Simulation summary

HSE run on Y5Ir3 intermetallic (P63/mcm), r2SCAN structure (remark: the structure isn't fully relaxed) finished: average carrier speed at the Fermi level = 3.49 ×10⁵ m/s
RPBE//r2SCAN+rVV10 run on pristine β-Ga2O3(010), reaction Ga* + 3 HCl(g) + pyridine(g) → Ga vacancy holding 3 H + GaCl3(py)(g) (py = pyridine) at a top Ga atom (originally bonded to 3 O), 1.37 nm² cell (remark: not checked against measurements; the surface is metastable, as it has a lower form) finished: overall reaction energy, normalised to the number of atoms removed = -4.98 eV
RPBE ΔSCF on r2SCAN+rVV10 geometries run on Co(0001) (clean surface), C atom (in C10H8Co; bonded to 2 C and Co, and to 2 Co of the surface; one of 2 alike) of reacted CoCp2 (split into C10H8Co (on Co) and 2 × H (on Co)), coverage 1.19 per nm² (remark: not checked against measurements; other products may be lower) finished: shift in C 1s core ionisation energy (binding energy plus adsorbate-free surface work function) relative to carbon attached to 4 H in CH4 gas = -1.85 eV
ωB97M-V without VV10//ωB97X-D3(BJ) run on gaseous Rh(allyl)(CO)2, name: (allyl)dicarbonylrhodium finished: electric dipole moment = 1.98 D